At the DD-RSH-CAM level, interstitial Au in CaF2 (space group Fm-3m) (remark: a lower state may be missing; the guest may have taken a host atom's site; spin-orbit coupling matters here, and is left out; less sure for a partly filled d or f shell; the host's gap may be too wide; this method missed its lab check) shows an E(2+/1+) - E_VBM of 5.13 eV, an E_CBM - E(2+/1+) of 8.21 eV, an E(1+/1-) - E_VBM of 8.87 eV and an E_CBM - E(1+/1-) of 4.47 eV.
According to DD-PBE0 on r2SCAN geometries, interstitial W in amorphous Si₄O₅N₂ (mean over cells' lowest sites) (remark: not checked against measurements; a learned potential made the glass) has an E(3+/2+) - E_VBM of 1.61 eV, an E(2+/1+) - E_VBM of 2.82 eV and an E(1+/0) - E_VBM of 3.54 eV.
At the DD-RSH-CAM level, substitutional iodine on the antimony site in tetragonal Al₂SbAs (space group P-4m2) (an ordered alloy) (remark: spin-orbit coupling matters here, and is left out) shows an E(2+/0) - E_VBM of 1.16 eV and an E_CBM - E(2+/0) of 0.26 eV.
At the dielectric-dependent range-separated hybrid r2SCAN level, Sc adatom on free-standing monolayer 2H-MoTe₂ (remark: the same atoms are lower as another defect; such values missed their lab check) shows an E(1+/0) - E_VBM of 1.34 eV, an E_CBM - E(1+/0) of 0.57 eV, a (+1/0) charge transition level relative to the vacuum level of -4.06 eV, an E(0/1-) - E_VBM of 1.65 eV, an E_CBM - E(0/1-) of 0.26 eV and a (0/-1) charge transition level relative to the vacuum level of -3.75 eV.
According to G₀W₀@r2SCAN + r2SCAN relaxation energies, substitutional selenium on the oxygen site in tetragonal HfSiO₄ (space group I4₁/amd) (remark: an unsure finite-size correction; a charge may not be stable; the host's gap may be too narrow; not converged with the cell's size; not checked against measurements) has an E(6+/5+) - E_VBM of 1.62 eV and an E(5+/4+) - E_VBM of 1.62 eV.
At the r2SCAN level, the platinum–sodium complex (Pt_{Si}–Naᵢ) in Si (in its lowest form at each charge) (remark: the spin is unsure) shows an E(0/1-) - E_VBM of 0.71 eV, a dε(0/-1)/dP, referenced to the VBM of -3 meV/GPa and a d[E_C − ε(0/-1)]/dP of -14 meV/GPa.
According to HSE06, the magnesium–zinc complex (Mg_{Al}–Zn_{Al}) in sapphire (Al₂O₃) (in its lowest form at each charge) (remark: its two charges lie on unlike sites or axes; not checked against measurements) has an E(0/1-) - E_VBM of 0.93 eV, a dε(0/-1)/dP, referenced to the VBM of 0 meV/GPa and a d[E_C − ε(0/-1)]/dP of 51 meV/GPa.
According to HSE06, substitutional tantalum on the aluminum site in monoclinic Al₇BN₈ (space group Cm) (an ordered alloy, on the 4b site with 4 N neighbours at a mean 1.90 Å) (remark: spin-orbit coupling matters here, and is left out; less sure for a partly filled d or f shell; the carriers may be the host's own; a charge may not be stable; the host's gap may be too narrow) has an E(1-/2-) - E_VBM of 4.74 eV and an E_CBM - E(1-/2-) of 0.31 eV.